Calculated properties

We ran r2SCAN+DMFT at 600 K, paramagnetic on calcite-type vanadium borate (double counting: following, kelvin: 600) and found that its largest PM-state long-lived site magnetic moment along one axis calculated with DMFT is 1.98 Bohr magnetons and its largest DMFT instantaneous local moment m_inst along the spin quantisation axis is 2.15 Bohr magnetons.
We ran r2SCAN+DMFT at 1000 K, paramagnetic on pyrochlore Lu2V2O7 (#227) (double counting: following, kelvin: 1000) and found that its largest PM-state long-lived site magnetic moment along one axis calculated with DMFT is 0.98 Bohr magnetons.